Calculated properties

When F interface diffusion at the Ir(111) ∥ TaN(0001) CSL interface (WC-type TaN, Ta termination) (commensurate 16:13 interface supercell, rotated 13.9°, TaN strained 2.7%/2.7%) is calculated with DFT-r2SCAN (remark: this method missed its lab check; an idealized interface; metastable, as the host can rebuild around the defect), the migration barrier of the pair of substitutional F and a vacancy on Ir sites (along [-101]) is 2.82 eV and the migration barrier of the pair of substitutional F and a vacancy on Ir sites (along [1-21]) is 2.82 eV.